Calculated properties

Q: What does DFT-LDA give for a freestanding sheet of CoO2 (bilayer, 180° twist, O on top of O)?
A: The calculated E_gap is 0.00 eV.

Task: estimate the DFT (PBEsol) result for Co2MnNiY2 [Pmna] (2/2 superlattice).
Answer: N(E) within ~0.4 eV of EF 1.108 states/eV per atom, spin polarization near the Fermi level -5.56 % and largest local spin magnetic moment μ_spin 1.797 μB

Q: What does HSEsol give for a freestanding sheet of PtSe2 (bilayer, 180° twist, Se on top of Se)?
A: The calculated E_gap is 1.40 eV.

Q: What does HSEsol give for a sheet of InScSTe2 (two layers, turned 180°, S over a deeper Te)?
A: The calculated E_gap is 0.74 eV.

Task: estimate the DFT (PBEsol) result for CoGe2NiSi2 [P4mm] (1/1 superlattice).
Answer: N(E) within ~0.4 eV of EF 0.233 states/eV per atom

Q: What does PW91 give for a sheet of CoTe2 (two layers, turned 180°, Te over Co)?
A: The N(E) within ~0.2 eV of EF is 0.595 states/eV per atom.

Q: What does DFT (PBE) give for SnSiGe2 [P-4m2]?
A: The N(E) within ~0.4 eV of EF is 0.061 states/eV per atom.

Task: estimate the DFT (PBEsol) result for HfZrGeSiS2 [Pmm2] (1 + 1 superlattice).
Answer: formation energy per atom -1.26 eV/atom

Task: estimate the SevenNet-l3i5 (machine-learned potential) result for CoCrNiSb2Ti [R3m] (1/1 superlattice).
Answer: elastic stiffness coefficient c44 46.64 GPa and highest zone-center phonon frequency of the computed cell 239.1 cm^-1

Q: What does DFT-LDA give for ZrSnS2TeSe [P3m1] (2 + 2 superlattice)?
A: The formation energy per atom is -0.88 eV/atom.

Task: estimate the DFT (PBE) result for Co3V [I4/mmm].
Answer: calculated E_gap 0.00 eV

Task: estimate the DFT (PBE) result for TiAu [P-3m1] (4 + 4 superlattice).
Answer: ρ_calc 11.47 g cm⁻³, mean nearest-neighbour distance 2.843 angstrom, length of lattice vector a 2.960 angstrom, unit-cell edge length c 18.67 angstrom, average nearest-neighbor distance around Au (CN = 12) 2.953 angstrom and average nearest-neighbor distance around Ti (CN = 12) 2.901 angstrom

Q: What does vdW-DF-C09 give for a sheet of PtO2 (two layers, parallel, O over a deeper O)?
A: The E_vac − E_VBM is 7.09 eV.

Q: What does DFT-LDA give for a freestanding sheet of NbS2?
A: The formation energy per atom is -1.20 eV/atom.

Task: estimate the DFT (PBE) result for Cd2AsCl [P3m1].
Answer: formation energy per atom -0.43 eV/atom

Q: What does rVV10 give for As2Mg3P2Sb2 [Cmm2] (1/1 superlattice)?
A: The N(E) within ~0.4 eV of EF is 0.254 states/eV per atom.